Calculated properties

1. BaAlSn3 in I4mm: r2SCAN meta-GGA calculated VBM–CBM gap 0.00 eV
2. cubic Sn$_3$As$_8$ in I2$_1$3, start: HSE06: GW (G₀W₀@HSE06) calculated VBM–CBM gap 2.65 eV